DFT results

The reaction O-H* + Mn(EtCp)2 → O-Mn(EtCp)* + EtCpH (first ligand exchange) on α-cristobalite SiO2(101) with 4.9 single silanols per nm² (1.63 nm² cell) was studied in ωB97M-V//r2SCAN+rVV10 (remark: not checked against measurements; the gas's spin state is unsure), where its adsorption energy before reaction, E(adsorbed) − E(separated) equals -1.08 eV, its reaction energy with both reactants and products at infinite separation equals -0.18 eV, its reaction energy ΔE, separated reactants → separated products, at the most favorable site found equals -0.81 eV and its E(adsorbed products) − E(separated reactants), before desorption equals -1.39 eV.

The ligand transfer F* + AlCl(CH3)2 → Cl* + AlF(CH3)2, which hands Cl to a top Al atom (originally bonded to 3 O and 3 F; already with 1 Cl in place of as many F) on fluorinated α-phase Al$_2$O$_3$(0001) with 15.3 F per square nanometre (surface area of 1.37 nm² per cell) was studied in HSE06-D3(BJ)//r2SCAN+rVV10 (remark: not checked against measurements), where its E$_{ads}$ of the reactant prior to reaction (more negative = stronger binding) equals -0.51 eV and its ΔE$_{rxn}$ (separated reactants → separated products, lowest-energy surface configuration found) equals 0.97 eV.

The reaction SiH3CH3(g) → SiH2CH3* + H* (dissociative adsorption; SiH2CH3 goes to the Ge atom and H to the Si atom) at the two atoms of one dimer (bare Si and bare Ge) on clean Si0.75Ge0.25(001)-2×1, strained to the lattice of Si (−1.0%) (2.36 nm² cell) was studied in HSE06-D3(BJ)//r2SCAN+rVV10 (remark: not checked against measurements; one random arrangement of the alloy), where its adsorption energy before reaction, E(adsorbed) − E(separated) equals -0.78 eV and its reaction energy with the separated reactants as the zero of energy, to the product equals -2.08 eV.

The ligand transfer F* + Hacac → acac* + HF, which hands acac to a top Mg atom (originally bonded to 5 F) on MgF2(110) (1.58 nm² cell) was studied in RPBE//r2SCAN+rVV10 (remark: not checked against measurements), where its E$_{ads}$ of the reactant prior to reaction (more negative = stronger binding) equals -0.47 eV, its energy of the adsorbed products relative to the separated reactants, before desorption equals 1.04 eV and its ΔE$_{rxn}$ (separated reactants → separated products, lowest-energy surface configuration found) equals 0.40 eV.

The reaction Si2H6(g) → Si2H5* + H* (dissociative adsorption) at the two atoms of one dimer (bare Si and bare Si) on 2×1-reconstructed Si(001), otherwise Cl-terminated (A = 2.36 nm² per surface cell) was studied in HSE06-D3(BJ)//r2SCAN+rVV10 with a CCSD(T) cluster correction (remark: not checked against measurements), where its adsorption energy before reaction, E(adsorbed) − E(separated) equals -0.70 eV and its reaction energy with the separated reactants as the zero of energy, to the product equals -2.49 eV.

The reaction AlCl3 → AlCl2* + Cl* (dissociative adsorption) on unfunctionalized a-InGaZnO$_4$ (in-plane supercell area of 1.16 nm²) was studied in RPBE//r2SCAN+rVV10 (remark: not checked against measurements; one patch of a glass that a learned potential made), where its E(pre-reaction complex) − E(surface) − E(gas-phase reactant) equals -2.02 eV and its E$_{rxn}$ of the product vs. separated reactants equals -2.44 eV.

Within RPBE//r2SCAN+rVV10, the etch step (*Ge)(*Si)GeCl2 + Cl2(g) → (*Si)GeCl3 + *GeCl (Cl2 breaking the Ge-Ge back bond; once the site has reacted with 1 Cl2) on Si0.5Ge0.5(100)-(2×1), with one Cl on each dimer atom (at the Ge that starts bonded to Cl at 2.18, Cl at 2.27, Si at 2.44 and Ge at 2.52 Å, whose 2.52 Å bond breaks, 1.22 nm² cell) (remark: not checked against measurements; includes the strain of a crowded layer; one random arrangement of the alloy) is found to have an E$_{ads}$ = E(surface + reactant) − E(surface) − E(reactant) of 0.48 eV and a product energy minus the sum of the isolated reactant energies of -0.56 eV.

The reaction SiH4(g) → SiH3* + H* (dissociative adsorption; SiH3 goes to the C atom and H to the Si atom) at two bonded surface atoms (bare Si and bare C) on 4H-SiC (11$\bar{2}$0) surface with the remaining sites H-covered (A = 1.07 nm² per surface cell) was studied in RPBE//r2SCAN+rVV10 (remark: not checked against measurements), where its adsorption energy before reaction, E(adsorbed) − E(separated) equals 0.16 eV and its reaction energy with the separated reactants as the zero of energy, to the product equals -1.81 eV.